Formula  System  Functional  Remark  Density of electronic states g(E) within roughly 0.4 eV on either side of the Fermi level [states/eV per atom]
rutile-type RuO2  point defect N(O), 1/16 substitution  RPBE  doubtful: the average over energy may be far from the value at the Fermi level itself, and can even change the other way  0.647